Computed values

AgNaIn2Te4 [I-42m] by AM05 (remark: doubtful: it includes the strain energy of another functional's geometry) => formation enthalpy -0.36 eV/atom
RuCu3Al3 [R3m] by PET-OMat-S (machine-learned potential) => formation enthalpy -0.16 eV/atom
TiS2Br2 [C2/m] by r2SCAN+D3(BJ) => formation enthalpy -1.27 eV/atom
In3PAs2 [P-3m1] by r²SCAN => formation enthalpy -0.13 eV/atom